formula & theory & remark & result \\
\hline
amorphous Sb59Te23Se18 & r2SCAN+rVV10 & a learned potential made the glass & harmonic vibrational heat capacity per unit mass at 100 K 0.178 J/g·K; harmonic vibrational heat capacity per unit mass at 150 K 0.197 J/g·K; harmonic vibrational heat capacity per unit mass at 200 K 0.205 J/g·K; harmonic vibrational heat capacity per unit mass at 250 K 0.209 J/g·K; harmonic vibrational heat capacity per unit mass at room temperature 0.211 J/g·K; harmonic vibrational heat capacity per unit mass at 400 K 0.213 J/g·K \\
SiBON glass (26.8 at.% Si, 12 at.% B, 40.4 at.% O and 20.8 at.% N) & r2SCAN+rVV10 & a learned potential made the glass; the cells have voids & harmonic vibrational heat capacity per unit mass at 500 K 1.03 J/g·K; harmonic vibrational heat capacity per unit mass at 600 K 1.11 J/g·K \\
aluminum silicon oxide glass (Al0.72Si0.28O1.64) & r2SCAN+rVV10 & a learned potential made the glass & harmonic vibrational heat capacity per unit mass at 100 K 0.232 J/g·K; harmonic vibrational heat capacity per unit mass at 150 K 0.400 J/g·K; harmonic vibrational heat capacity per unit mass at 200 K 0.548 J/g·K; harmonic vibrational heat capacity per unit mass at 250 K 0.671 J/g·K; harmonic vibrational heat capacity per unit mass at room temperature 0.770 J/g·K; harmonic vibrational heat capacity per unit mass at 400 K 0.912 J/g·K \\
amorphous La61Al39 oxynitride with 15% N & r2SCAN+rVV10 & a learned potential made the glass & harmonic vibrational heat capacity per unit mass at 100 K 0.181 J/g·K; harmonic vibrational heat capacity per unit mass at 150 K 0.260 J/g·K; harmonic vibrational heat capacity per unit mass at 200 K 0.319 J/g·K; harmonic vibrational heat capacity per unit mass at 250 K 0.362 J/g·K; harmonic vibrational heat capacity per unit mass at room temperature 0.394 J/g·K; harmonic vibrational heat capacity per unit mass at 400 K 0.435 J/g·K \\
amorphous Ge31Sb7Te32Se30 & r2SCAN+rVV10 & a learned potential made the glass & harmonic vibrational heat capacity per unit mass at 100 K 0.194 J/g·K; harmonic vibrational heat capacity per unit mass at 150 K 0.225 J/g·K; harmonic vibrational heat capacity per unit mass at 200 K 0.239 J/g·K; harmonic vibrational heat capacity per unit mass at 250 K 0.246 J/g·K; harmonic vibrational heat capacity per unit mass at room temperature 0.250 J/g·K; harmonic vibrational heat capacity per unit mass at 400 K 0.255 J/g·K \\
Sb-Ge-Te glass (34 at.% Ge and 30 at.% Te, balance Sb) & r2SCAN+rVV10 & a learned potential made the glass & harmonic vibrational heat capacity per unit mass at 100 K 0.182 J/g·K; harmonic vibrational heat capacity per unit mass at 150 K 0.207 J/g·K; harmonic vibrational heat capacity per unit mass at 200 K 0.217 J/g·K; harmonic vibrational heat capacity per unit mass at 250 K 0.223 J/g·K; harmonic vibrational heat capacity per unit mass at room temperature 0.226 J/g·K; harmonic vibrational heat capacity per unit mass at 400 K 0.229 J/g·K \\
B-doped Al2O3 glass (21 cation % B) & r2SCAN+rVV10 & a learned potential made the glass & harmonic vibrational heat capacity per unit mass at 100 K 0.225 J/g·K; harmonic vibrational heat capacity per unit mass at 150 K 0.400 J/g·K; harmonic vibrational heat capacity per unit mass at 200 K 0.558 J/g·K; harmonic vibrational heat capacity per unit mass at 250 K 0.691 J/g·K; harmonic vibrational heat capacity per unit mass at room temperature 0.799 J/g·K; harmonic vibrational heat capacity per unit mass at 400 K 0.953 J/g·K \\
silicon aluminum zinc barium oxide glass (Si0.45Al0.23Zn0.21Ba0.11O1.565) & r2SCAN+rVV10 & a learned potential made the glass & harmonic vibrational heat capacity per unit mass at 100 K 0.241 J/g·K; harmonic vibrational heat capacity per unit mass at 150 K 0.354 J/g·K; harmonic vibrational heat capacity per unit mass at 200 K 0.446 J/g·K; harmonic vibrational heat capacity per unit mass at 250 K 0.521 J/g·K; harmonic vibrational heat capacity per unit mass at room temperature 0.583 J/g·K; harmonic vibrational heat capacity per unit mass at 400 K 0.672 J/g·K \\
Hf0.55Ta0.34Y0.11O2.12 glass & r2SCAN+rVV10 & a learned potential made the glass & harmonic vibrational heat capacity per unit mass at 500 K 0.339 J/g·K; harmonic vibrational heat capacity per unit mass at 600 K 0.351 J/g·K \\
amorphous Zn51Al35Ga7Mg7 oxide & r2SCAN+rVV10 & a learned potential made the glass & harmonic vibrational heat capacity per unit mass at 500 K 0.705 J/g·K; harmonic vibrational heat capacity per unit mass at 600 K 0.731 J/g·K \\
tin silicon tungsten oxide glass (Sn0.5Si0.3W0.2O2.2) & r2SCAN+rVV10 & a learned potential made the glass & harmonic vibrational heat capacity per unit mass at 500 K 0.485 J/g·K; harmonic vibrational heat capacity per unit mass at 600 K 0.507 J/g·K \\
tantalum aluminum oxide glass (Ta0.57Al0.43O2.07) & r2SCAN+rVV10 & a learned potential made the glass & harmonic vibrational heat capacity per unit mass at 100 K 0.141 J/g·K; harmonic vibrational heat capacity per unit mass at 150 K 0.217 J/g·K; harmonic vibrational heat capacity per unit mass at 200 K 0.279 J/g·K; harmonic vibrational heat capacity per unit mass at 250 K 0.327 J/g·K; harmonic vibrational heat capacity per unit mass at room temperature 0.365 J/g·K; harmonic vibrational heat capacity per unit mass at 400 K 0.416 J/g·K \\